| formula | space group | system | method | softest optical mode frequency at q = 0 (negative if unstable) [cm⁻¹] |
|---|---|---|---|---|
| AuAsTe4 | C2/m, No. 12 | at 6 gigapascals | DFT (PBEsol) | 48.18 |